optB88-vdW//r2SCAN+rVV10 run on amorphous SiO2 with 4.1 OH per nm², reaction O-H* + Hf(OtBu)4 → O-Hf(OtBu)3* + tBuOH (Hf(OtBu)4 = tetrakis(tert-butoxo)hafnium) at a full inhibitor layer of trimethoxy(propyl)silane (bound by Si(nPr)(OMe)3 + H* → SiC5H13O2* + CH4O; 2.8 per nm²), 1.45 nm² cell (remark: not checked against measurements; from a constrained structure, not a true saddle; one patch of a glass that a learned potential made; the slab has a lower form) finished: TS energy relative to separated reactants = 3.52 eV, transition-state energy relative to the adsorbed state = 4.78 eV